Computed values

| Compound | Symmetry | Method | Aggregate shear-wave velocity V_S [km/s] | θ_D from elastic constants [K] |
|---|---|---|---|---|
| triclinic Cd₄At₇Cl | P1 | PET-MAD-S 1.6 (machine-learned potential) | 0.763 | 73.12 |
| monoclinic FeCu₄Se₃S | Cm | MACE-MPA-0 (machine-learned potential) | 2.223 | 276.3 |
| orthorhombic Au₃TaSe₂S₂ | Cmm2 | r2SCAN | 1.516 | 167.8 |
| tetragonal barium nickel oxide (Ba₃Ni₂O₆) | I4/mmm | PBEsol | 2.775 | 379.1 |